formula & symmetry & system & theory & remark & result \\
\hline
SrAuZn2Ge & No. 42 & - & r²SCAN & - & density of electronic states g(E) within roughly 0.4 eV on either side of the Fermi level 0.300 states/eV per atom \\
Lu3AlO6 & R-3 & neutral Al vacancy (site 2 of 2), 40-atom cell & SOGGA & - & net spin magnetic moment per cell 3 μ_B; largest local magnetic moment (spin contribution) 0.187 μ_B \\
PbTe2 & Pa-3 & (001) surface, 15.3 Å film & HSE06 & doubtful: it includes the strain energy of another functional's geometry & surface energy per unit area 0.12 J/m² \\
MgNiP & No. 129 & Al_Mg defect, 1 out of 16 & r²SCAN & - & lattice parameter a 3.784 angstrom; cell parameter along the c axis 5.826 angstrom; average nearest-neighbor distance at the 9-coordinate dopant site 2.626 angstrom; ΔV_atom/V_atom -0.498 % \\
GaB5N6 & No. 189 & - & RPA@r2SCAN & doubtful: the cell and its end members may not have kept one structure & energy of mixing ΔE_mix (reference states: BN and GaN, both in space group P-6m2) 157.1 meV per atom \\
Co2Pt3Cu & No. 123 & - & PBEsol+DMFT & - & highest long-lived on-site d-electron moment in the paramagnetic (PM) phase 1.465 μ_B; largest unscreened (instantaneous) d-shell local moment 1.857 μ_B; QP mass enhancement 3.097 \\
GdNiSb & F-43m & Zr substituting for Gd, 1 in 8 & PBEsol & doubtful & largest local magnetic moment (spin contribution) 6.801 μ_B \\
Mg2GeO4 & Fddd & - & MACE-MPA-0+D3(BJ) (machine-learned potential) & - & ΔHf -2.47 eV atom⁻¹ \\
Co2AgAl3 & No. 123 & - & PBEsol & - & density of electronic states g(E) within roughly 0.4 eV on either side of the Fermi level 0.479 states/eV per atom \\
tetragonal silicon(IV) sulfide & - & Au_Si defect, 1 out of 8 & PBEsol+D3(BJ) & - & net spin magnetic moment per cell 1 μ_B; largest local magnetic moment (spin contribution) 0.110 μ_B \\
Pt2B & Fddd & - & PET-MAD-S 1.6 (machine-learned potential) & - & B0 215 GPa \\
Mo2Ga2C & No. 194 & Si_Mo defect, 1 out of 16 & r²SCAN & - & lattice parameter a 3.041 angstrom; cell parameter along the c axis 17.95 angstrom; average nearest-neighbor distance at the 3-coordinate dopant site 2.008 angstrom; ΔV_atom/V_atom -0.274 % \\
Sc3AgAl3Ge2 & No. 189 & (10-10) face, 17.5 Å slab & r²SCAN & - & density of electronic states g(E) within roughly 0.2 eV on either side of the Fermi level 0.467 states/eV per atom \\
Ir8Te3S9 & P1 & - & r2SCAN-L & - & reciprocal of the direction-averaged inverse hole effective mass 0.581 m0 \\
NbVC & P3m1 & neutral C vacancy (next to 6 V), 36-atom cell, from the pure elements & r²SCAN & - & energy of formation 3.25 eV \\
Sr2Pd4As3 & No. 119 & (100) face, 8.5 Å slab & SCAN+rVV10 & - & work function Φ 3.95 eV \\